Computed values

| compound | symmetry | theory | remark | result |
|---|---|---|---|---|
| orthorhombic Sc2VAsO8 | #38 | SevenNet-0 (machine-learned potential) | without LO-TO splitting | top optical phonon 897 cm-1 |
| monoclinic BaYLiS3 | #11 | AM05 | doubtful | hole mass (harmonic mean over directions) 1.044 m_e |